Compound; Symmetry; Case; Method; Remark; Directionally averaged hole effective mass (harmonic mean) [mₑ]
C₄H₃N₃; Pc, #7; +1.5% uniaxial strain along [001]; N12; doubtful; 7.100
C₁₀H₁₅N₃O₈; P1, #1; -; TASK; doubtful; 3.030
AsOFCl2; P21/c; at 2 GPa; rev-vdW-DF2; doubtful; 6.219
ordered Mg₀.₃₇₅Hg₀.₁₂₅Zn₀.₅S; P3m1, #156; -; PBEsol; -; 0.541